DFT results

| Compound | Space group | System | Method | Remark | Highest optical phonon frequency at Γ [cm⁻¹] |
|---|---|---|---|---|---|
| orthorhombic GaAl₂Zn₃Ir₆ | Immm, No. 71 | +2.4% shear, axes [001] and [010] | r2SCAN | without LO-TO splitting | 343 |